conversion of adsorbed PtF₆ and adsorbed aluminum into adsorbed PtF₅ and adsorbed AlF on Pt(111)
functional: optB88-vdW//rev-vdW-DF2
remark: the same calculation in rev-vdW-DF2 missed its lab check; a lower minimum lies just before the saddle; no saddle was found on the path; the top lies below the separated reactants or products
energy of the proposed path's top above the separately adsorbed reactants: -0.30 eV

the reaction RhCl(CO)2* + Al* → Rh(CO)2* + AlCl* on Al/Rh-terminated RhAl(110) precovered with 15.8 Al per nm², 1.01 nm² cell
functional: r2SCAN+rVV10//rev-vdW-DF2
remark: the same calculation in rev-vdW-DF2 missed its lab check on clean surfaces' barriers; the surface itself rearranges; a bond is so stretched that an adsorbate may be little more than its pieces; an adsorbed state may be short-lived; it may split as it lands; no saddle, as the path falls straight to the products; the top lies below the separated reactants or products
energy of the proposed path's top above the separately adsorbed reactants: -0.54 eV